magnesium monoxide (space group Fm-3m), Mg-site Fe, charge 0, spin 2, about C2h symmetry, nucleus: Fe with 6 O at 2.12 to 2.15 Å, part of the defect and with the most spin
functional: HSE06
remark: transition-metal guests' couplings missed their lab check; the orbital term is left out, and may be large
principal ⁵⁷Fe hyperfine value (smallest in size): -9.49 MHz
principal ⁵⁷Fe hyperfine value (middle in size): -26.8 MHz
principal ⁵⁷Fe hyperfine value (largest in size): -26.8 MHz
core-polarization part of the isotropic ⁵⁷Fe hyperfine coupling: -31.0 MHz